amorphous In-Ga oxide (In:Ga = 3:1), In atom (neighbours O at 2.07, 2.16, 2.18, 2.31 and 2.37 Å; nearest metal In at 3.23 Å; 2.38 Å from the defect) at an O vacancy (charge +1; the missing O was bonded to 4 In; nearest metals In at 2.2 Å, In at 2.3 Å, In at 2.3 Å, In at 2.4 Å and In at 3.6 Å) by r2SCAN (remark: a learned potential made the glass; it may ionize in a larger cell; this form is never the stable one in HSE06) -> l = 0 component of the spin population in the atom's PAW augmentation sphere 0.012 electrons, p-orbital spin population in the atom's PAW sphere 0.007 electrons, d component of the site-projected spin magnetisation (PAW sphere) 0.004 electrons
TaC in Fm-3m, interstitial Li diffusion by optB86b-vdW on r²SCAN geometries (remark: not checked against measurements) -> 3D migration barrier 1.88 eV, dissolution energy of Li at the rate-limiting saddle point (reference: bulk lithium) 6.26 eV
a-InGaZnO$_4$ cooled at a rate of 3 × 10¹² K/s, In atom (bonded to 6 O at 2.10 to 2.26 Å), defect-free, quenched sample 1 by r²SCAN with semicore states (remark: such values missed their lab check, which had only other elements; a learned potential made the glass) -> ¹¹⁵In NMR quadrupolar coupling parameter C_Q -81 MHz
surface-fluorinated bixbyite In$_2$O$_3$(111) (F coverage: 3.4 atoms/nm²), reaction InBr2* + F* + HBr(g) → InBr3* + HF(g) at a top In atom (originally bonded to 3 O and 3 F), 1.78 nm² cell by r²SCAN+rVV10 (remark: not checked against measurements; a state may be metastable) -> ΔE$_{uptake}$ of the ligand -0.39 eV
clean Rh(111), O atom (in O3Ru; bonded to Ru) of reacted RuO4 (split into O3Ru (on Rh) and O (on Rh)), coverage 1.01 per nm² by r²SCAN ΔSCF on r²SCAN+rVV10 geometries (remark: not checked against measurements; other products may be lower) -> ΔBE(O 1s) vs. O bonded to Ru in RuO$_4$(g) (adsorbate-free surface work function Φ added) -4.94 eV, O 1s BE shift, initial-state part (adsorbate-free surface WF added, reference: O bonded to Ru in gas-phase RuO$_4$) -1.37 eV, final-state effect on the O 1s core-electron binding energy shift from O bonded to Ru in gaseous RuO$_4$, with energy scales aligned by adding the adsorbate-free surface's work function -3.57 eV
hydrogenated amorphous silicon nitride (SiN:H) with 20% H (modelled as Si44N62H26), one He atom, at one cell's bottleneck, in a ring of 9 Si and 9 N atoms, centred 1.5 Å from the nearest atom of the undisturbed glass, closest contact He to H 1.73 Å by rev-vdW-DF2 on r²SCAN+rVV10 geometries (remark: not checked against measurements; the glass is a bond-switching model) -> permeation activation energy E$_P$ (maximum along the most favorable pathway through the glass, measured from the free gas) 0.52 eV, energy barrier for diffusion along the easiest path through the glass (highest point minus lowest-energy site) 0.50 eV
Ruddlesden-Popper Sr3Zr2O7, stress-free, space group Cmc21, the ideal Ruddlesden-Popper cell's axes a ≤ b by r²SCAN+rVV10 (remark: not checked against measurements) -> avg. Zr polar shift ∥ a 0.015 Å, b component of the average Zr polar displacement 0.015 Å, mean Zr polar displacement ⟨u$_c$⟩ 0.000 Å, P$_{ion}$ (formal charges) 5.4 μC/cm²
h-BN in P63/mmc, vacancy of B next to interstitial H, at the measured lattice, charge 0, spin 1, about C2v symmetry, nucleus: N with 2 B at 1.40 Å, with the most spin, mean of 2 alike by DD-PBE0 on HSE06 geometries -> isotropic part of the nitrogen-14 hyperfine tensor 30.7 MHz, ¹⁴N anisotropic hyperfine constant b (A∥ = a + 2b) 20.1 MHz, ¹⁴N NQCC 4.72 MHz, spin-up minus spin-down electron count in the atom's Voronoi cell 0.785 electrons
an isolated pair of neutral Mn and Co atoms, lowest electronic state found, relative to the separate atoms by scalar-relativistic LDA (remark: not checked against measurements) -> V(r = 2 Å) -2.960 eV
zinc-blende SiC, Ba$_\text{Si}$ defect by HSE06 -> nearest-neighbour Ba–C distance, charge state +2 2.38 Å, barium displacement from the lattice site in the +2 charge state 0.01 Å, nearest-neighbour Ba–C distance, charge state +1 2.37 Å, barium displacement from the lattice site in the +1 charge state 0.16 Å, nearest-neighbour Ba–C distance, charge state 0 2.32 Å, barium displacement from the lattice site in the 0 charge state 0.30 Å
a shorted capacitor of tetragonal (P4mm) BaTiO3 (001) between Ag(001) electrodes, 16 cation planes thick, ending in TiO2 below and BaO above, fcc Ag strained to fit the film, abrupt single-domain model, polarized toward the top interface, reached by spontaneous reversal from the opposite polarity by RPBE on r²SCAN+rVV10 geometries (remark: not checked against measurements; carriers spilled into the film in r2SCAN+rVV10, so barriers and fields reflect a pinned band edge, not the interface) -> electric field in the film perpendicular to the interfaces (positive in the polarisation direction) 0.1 MV/cm
methylated amorphous SiO2 (a model of SiOCH), with 2.8 Si-CH3 and 1.4 OH per nm², reaction O-H* + SiMe3(NHSiMe3) → O-SiMe3* + SiMe3(NH2) (SiMe3(NHSiMe3) = hexamethyldisilazane), 1.45 nm² cell, gas at 10 Pa by transition-state theory on optB88-vdW//r²SCAN+rVV10 (remark: r2SCAN+rVV10 missed its lab check on sticking probabilities; one patch of a glass that a learned potential made; the slab may have a lower form) -> log10 of the net rate per site in s⁻¹ at 150 °C, ignoring competing reactions 1.5, log10 of the net rate per site in s⁻¹ at 250 °C, ignoring competing reactions 0.6, log10 of the net rate per site in s⁻¹ at 350 °C, ignoring competing reactions 0.0, log10 of the net rate per site in s⁻¹ at 450 °C, ignoring competing reactions -0.4
amorphous Ga2O3, Ga atom (neighbours O at 1.85, 1.88, 1.91, 1.95 and 2.03 Å; nearest metal Ga at 2.85 Å; 5.25 Å from the defect) at an O vacancy holding one H (charge 0; as H on metal; the missing O was bonded to 3 Ga; nearest metals Ga at 1.8 Å, Ga at 2.2 Å, Ga at 2.2 Å, Ga at 3.0 Å and Ga at 3.2 Å) by HSE06 on r²SCAN geometries (remark: a learned potential made the glass; this form is never the stable one in HSE06) -> l = 0 component of the spin population in the atom's PAW augmentation sphere 0.003 electrons, p-orbital spin population in the atom's PAW sphere 0.002 electrons, d component of the site-projected spin magnetisation (PAW sphere) 0.001 electrons
gaseous GeMe3(Me-amd), name: (N,N'-dimethylacetamidinato)trimethylgermane by ωB97X-D3(BJ) -> E$_{ZPE}$ 6.613 eV
bare Cu(111), I atom (bonded to Hf, and to 3 Cu of the surface; one of 2 alike) of intact adsorbed HfI4, coverage 1.14 per nm² by r²SCAN+rVV10 -> internuclear distance of the iodine-hafnium bond 2.91 Å, shortest I–Cu_surf bond distance 2.84 Å, d$_{max}$(I–Cu) to the surface 2.94 Å, height above the topmost non-hydrogen atom of the adsorbate-free surface 2.5 Å
otherwise hydrogen-terminated Si(110) surface, band of the antisymmetric deformation of SiH3 bonded to Si (2 modes per cell) at the reacting site after the step Si2H6(g) → Si2H5* + H* (at two bonded surface atoms (bare Ge and bare Ge)), 1.3 nm² cell by r²SCAN+rVV10 (remark: not checked against measurements; this method's intensities are noisy on Si and Ge, and weak ones by twofold or more; the product may have lower forms) -> integrated IR absorption intensity per cell, polarised along the surface normal 49 km/mol